Within HSE06 hybrid DFT, monoclinic GaInB$_{3}$As$_{5}$ (Cm, #8) is found to have an E$_{mix}$ (ref. GaB$_{4}$As$_{5}$ and GaIn$_{4}$As$_{5}$, both Cm) of 127.6 meV/atom.

Within rev-vdW-DF2, monoclinic GaIn$_{2}$B$_{2}$As$_{5}$ (Cm, #8) (remark: doubtful: it includes the strain energy of another functional's geometry) is found to have an E$_{mix}$ (ref. GaB$_{4}$As$_{5}$ and GaIn$_{4}$As$_{5}$, both Cm) of 166.0 meV/atom.